Simulation summary

| Compound | Space group | Theory | Remark | Result |
|---|---|---|---|---|
| Tb2Te3 | Fddd | r²SCAN+rVV10 | 4f levels left out | calculated direct-gap volume deformation potential a_V 4.93 eV; bulk modulus 35.6 GPa |
| monoclinic Cs3PaSn2S6 | C2/m | r²SCAN+rVV10 | - | Sn 5s-band center vs. VBM (occupied states) -5.03 eV; n(Sn 5p) per atom summed over filled states 1.6; n(S 3p) per atom summed over filled states 4.7; S 3p-band center vs. VBM (occupied states) -2.39 eV |
| orthorhombic PtSb2 | Pnnm | r2SCAN | - | 450 nm reflectance 60 %; 550 nm reflectance 56 %; 633 nm reflectance 54 %; 650 nm reflectance 53 % |
| rhombohedral Na(O2)4 | R-3m | r2SCAN | - | relative change in magnetic moment per unit volumetric strain, (dM/M)/(dV/V) 0.14; bulk modulus 13.6 GPa |
| orthorhombic ScNbCo2Sb2 | Pmn2_1 | r2SCAN | - | a-axis hole effective mass 0.60 m0; hole effective mass along the c axis 1.2 m0 |
| monoclinic BaSn(OH)6 | P2_1/c | r2SCAN | - | E_hull 0.0 meV atom⁻¹; energy of cohesion 4.18 eV/atom; ρ_calc 4.10 g/cm3; ΔE_f with SOC -1.580 eV/atom |
| La2RhIr | Amm2 | r2SCAN | - | elastic stiffness C44 19.6 GPa; elastic stiffness C55 37.0 GPa; elastic stiffness C66 16.0 GPa |
| orthorhombic Rb2PdCrS4 | Fddd | r²SCAN+rVV10 | - | E_hull 115 meV atom⁻¹; energy of cohesion 3.71 eV/atom; ρ_calc 3.70 g/cm3 |
| K2Tl3GaBr6 | C2/m | r²SCAN+rVV10 | - | mean net atomic charge of K from Bader analysis 0.83 e; mean net atomic charge of Tl from Bader analysis 0.67 e; mean net atomic charge of Ga from Bader analysis 0.67 e; mean net atomic charge of Br from Bader analysis -0.72 e |
| hexagonal Ti4ZnC2As | P-6m2 | r2SCAN | - | ρλ along the worst axis 29.2 ×10⁻¹⁶ Ω m² |
| tetragonal MgZn4Al2 | I4/mmm | r2SCAN | - | interband imaginary permittivity ε″ at 0.5 eV 114; interband imaginary permittivity ε″ at 0.75 eV 116; interband imaginary permittivity ε″ at 1 eV 78; interband imaginary permittivity ε″ at 1.25 eV 58; interband imaginary permittivity ε″ at 1.5 eV 43; interband imaginary permittivity ε″ at 2 eV 31 |
| tetragonal Rb2PbCuF6 | I4/m | r2SCAN | - | m_h* (ab plane) 4.2 m0; hole effective mass along the c axis 0.81 m0 |
| Zn2NiMn3O8 | C2/m | r²SCAN+U | - | G-modulus 68.1 GPa; elastic modulus 182 GPa; transverse contraction ratio 0.33; ρ_calc 5.47 g/cm3; bulk modulus 180 GPa; universal anisotropy 0.66 |
| hexagonal LaPdPtGa | P-6m2 | r2SCAN | - | E_f -0.99 eV/atom |
| hexagonal Gd3CuAl3Ge2 | P-62m | r2SCAN | - | n(Al 3p) per atom summed over filled states 2.2; occupied Al 3p band centre relative to E_F -3.27 eV; n(Ge 4s) per atom summed over filled states 1.3; occupied Ge 4s band centre relative to E_F -8.84 eV; n(Ge 4p) per atom summed over filled states 2.9; occupied Ge 4p band centre relative to E_F -2.76 eV |
| monoclinic Ba2Al2Ge3 | C2/m | r2SCAN | - | G-modulus 27.7 GPa; elastic modulus 69.1 GPa; transverse contraction ratio 0.25; ρ_calc 4.69 g/cm3; bulk modulus 45.4 GPa; universal anisotropy 0.43 |
| orthorhombic MgScVS4 | Imma | r2SCAN | - | EFG tensor eigenvalue V_zz for Mg -0.38 ×10²¹ V/m²; (V_xx − V_yy)/V_zz at the Mg site 0.25; magnitude of the Mg quadrupole coupling constant 1.85 MHz; highest ν_NQR(Mg) 0.549 MHz; EFG tensor eigenvalue V_zz for Sc 0.45 ×10²¹ V/m²; (V_xx − V_yy)/V_zz at the Sc site 0.45 |
| orthorhombic NbNi4In | Cmcm | r2SCAN | - | magnitude of the In quadrupole coupling constant 289 MHz; highest ν_NQR(In) 48.0 MHz |
| As2P | P1 | r2SCAN | - | energy offset between the first and second valence bands 0.09 eV |
| trigonal ScFe8Al3 | P3m1 | r2SCAN | - | average atomic basin volume of scandium from Bader analysis 10.3 Å3; average atomic basin volume of iron from Bader analysis 14.4 Å3; average atomic basin volume of aluminum from Bader analysis 11.1 Å3 |
| Tl3Sr2BiO8 | R3m | HSE06 | - | calculated E_gap 2.36 eV |
| orthorhombic Ti2Rh5Ir | Pbam | r2SCAN | - | mean imaginary part of the interband dielectric function from 800 to 2500 nm 42 |
| monoclinic CuPtTeO6 | C2/c | r2SCAN | - | electron DOS effective mass 5.6 m0; N_C (300 K) 3.3e+20 cm^-3; energy distance to the next-lowest conduction band with the same spin orientation 1.68 eV; m_h* 2.7 m0; density-of-states mass m_d* for holes 5.2 m0; hole effective density of states (Nv) at room temperature 3e+20 cm^-3 |
| rhombohedral Y4MgRuCu2 | R-3m | r2SCAN | - | L* (CIELAB colour) 75; CIELAB a* 1; CIE b* 1; C* 2 |